Calculated properties

Task: estimate the r2SCAN result for AlCr3Mn2S8 (space group No. 166).
Answer: rms displacement at 298 K (Mn, c) 0.089 Å, rms displacement at 298 K (Mn, perpendicular to c) 0.089 Å, rms displacement at 298 K (Al, c) 0.080 Å, rms displacement at 298 K (Al, perpendicular to c) 0.090 Å, rms displacement at 298 K (Cr, c) 0.076 Å and rms displacement at 298 K (Cr, perpendicular to c) 0.076 Å

Task: estimate the r2SCAN result for O6PtRuSr2 (space group No. 12).
Answer: rms displacement at 298 K (Ru, a) 0.068 Å, rms displacement at 298 K (Ru, b) 0.057 Å, rms displacement at 298 K (Ru, c) 0.063 Å, rms displacement at 298 K (O, a) 0.092 Å, rms displacement at 298 K (O, b) 0.088 Å and rms displacement at 298 K (O, c) 0.089 Å